First-principles data

We ran DFT-r2SCAN on Sc8C3O4N (R-3m) and found that its formation energy per atom is -2.31 eV atom⁻¹. We ran DFT-r2SCAN on Ni2HfY (P4/mmm) and found that its mean Bader basin volume V_Bader of Y is 16.1 Å^3, its mean Bader basin volume V_Bader of Hf is 14.0 Å^3 and its mean Bader basin volume V_Bader of Ni is 20.0 Å^3. When Rh6La2Sb (C2/m) is calculated with DFT-r2SCAN, the ε′(633 nm) is -7.2 and the imaginary part of the dielectric function at 633 nm is 21. When VSe (P63/mmc) is calculated with DFT-r2SCAN, the shear modulus G is 51.6 GPa, the E-modulus is 128 GPa, the Poisson's ratio ν is 0.24, the crystal density is 5.86 g cm⁻³, the bulk modulus is 83.6 GPa and the universal anisotropy index A^U is 0.77.